Computed values

Task: estimate the r2SCAN meta-GGA result for HfTi4N5 [R-3m].
Answer: formation energy -1.88 eV per atom

In experiments on Ga2O3 (β, monoclinic, C2/m), the formation enthalpy is -2.2576 eV/atom.
Q: What does HSE06 hybrid DFT give for Ga2O3 [C2/m]?
A: The formation energy is -1.92 eV per atom.

Q: What does r2SCAN meta-GGA give for HfTi2CN2 [P-3m1]?
A: The formation energy is -1.64 eV per atom.

Q: What does r2SCAN meta-GGA give for Lu2CuGa3 [P3m1]?
A: The formation energy is -0.63 eV per atom.

Q: What does r2SCAN+rVV10 give for Mn4(OH)9F7·H2O [P1]?
A: The formation energy is -1.71 eV per atom.

Task: estimate the r2SCAN meta-GGA result for CdZn2O3 [Cmc21].
Answer: formation energy -1.48 eV per atom

Q: What does r2SCAN meta-GGA give for TaNbSi2Sb2 [P4mm]?
A: The formation energy is -0.39 eV per atom.

Q: What does r2SCAN meta-GGA give for Y2Zr3Ta2C6 [R-3m]?
A: The formation energy is -0.79 eV per atom.